{"compound": "[Ge(C3H4O3)(OH)4]²⁻ dianion in the aqueous phase", "system": "octahedral, singlet, ligand bound by 1 alcohol O and 1 carboxyl O; ligand, in any protonation state: L-lactate", "method": "B3LYP-D4/C-PCM with 12 explicit outer waters", "mean Ge–O(alcohol) bond length [Å]": 1.898, "mean length of the Ge–O bonds to the ligand's carboxyl donors [Å]": 2.027, "average Ge–OH bond length [Å]": 1.892, "number of hydrogen bonds donated to outer-sphere water molecules": 1, "number of hydrogen bonds accepted from outer-sphere water molecules": 9}